Computed values

- V4B3C2 in Cmcm: PBE shear modulus 217.6 GPa, Young's modulus 520 GPa
- MgCr2O4 in Fd-3m: PBE shear modulus 62.5 GPa, Young's modulus 167 GPa
- Pt2InSbS2 in P21: r2SCAN shear modulus 58 GPa, Young's modulus 149 GPa
- Nb2Ni3Si in P63/mmc: r2SCAN shear modulus 118 GPa, Young's modulus 302 GPa
- BaTeO3 in P21/m: r2SCAN+rVV10 shear modulus 26 GPa, Young's modulus 67 GPa
- K2Nb2O5F in P4/mmm: r2SCAN shear modulus 103 GPa, Young's modulus 258 GPa
- dolomite-type BaTi(BO3)2 in R-3: r2SCAN shear modulus 47 GPa, Young's modulus 124 GPa
- YScN2 in R-3m: PBE shear modulus 130 GPa, Young's modulus 313 GPa
- LaRu2IrBe2 in Cmmm: r2SCAN shear modulus 55 GPa, Young's modulus 149 GPa
- K4Li3As7Te7O42 in P312: r2SCAN+rVV10 shear modulus 39 GPa, Young's modulus 101 GPa
- GdTa2Ge2 in P4/mmm: r2SCAN shear modulus 76 GPa, Young's modulus 192 GPa
- PbGe2O6 in P-31m: r2SCAN shear modulus 98 GPa, Young's modulus 251 GPa
- Ru2CrSi in Fm-3m: r2SCAN shear modulus 166 GPa, Young's modulus 413 GPa
- Rb2NbCl6 in I4/mmm: r2SCAN shear modulus 7 GPa, Young's modulus 17 GPa
- ScMgTl in Cmmm: r2SCAN shear modulus 27 GPa, Young's modulus 70 GPa
- MnAlF5 in Cmcm: r2SCAN+U shear modulus 41 GPa, Young's modulus 109 GPa
- HfRh3B in Pm-3m: r2SCAN shear modulus 111.2 GPa, Young's modulus 289 GPa
- LuRhS3 in Pnma: r2SCAN shear modulus 43 GPa, Young's modulus 113 GPa
- Th2RuC2 in I4/mmm: r2SCAN shear modulus 55.3 GPa, Young's modulus 146 GPa
- ScGeTe in P4/nmm: r2SCAN shear modulus 40 GPa, Young's modulus 100 GPa
- YCo2B2C in I4/mmm: r2SCAN shear modulus 86 GPa, Young's modulus 225 GPa
- stannite Cu2HgSnSe4 in I-42m: r2SCAN+rVV10 shear modulus 21 GPa, Young's modulus 56 GPa
- CaMo2B6 in P6/mmm: PBE shear modulus 156.2 GPa, Young's modulus 377 GPa
- Dy2PtAu3In2 in P-4m2: PBE shear modulus 16.1 GPa, Young's modulus 46 GPa
- CoScTe in Pnma: r2SCAN shear modulus 45 GPa, Young's modulus 117 GPa
- RbBaAuO2 in Cmmm: r2SCAN shear modulus 25 GPa, Young's modulus 65 GPa
- NaCo2As2 in I4/mmm: r2SCAN shear modulus 24 GPa, Young's modulus 64 GPa
- Re4P in P63/mmc: PBE shear modulus 151 GPa, Young's modulus 393 GPa
- NbGaSi in C2/c: r2SCAN shear modulus 108 GPa, Young's modulus 264 GPa
- VOF in Fddd: PBE shear modulus 50 GPa, Young's modulus 136 GPa
- TiV4Al2C3 in R-3m: r2SCAN shear modulus 146 GPa, Young's modulus 349 GPa
- U2WOs2 in Cmcm: r2SCAN shear modulus 86 GPa, Young's modulus 225 GPa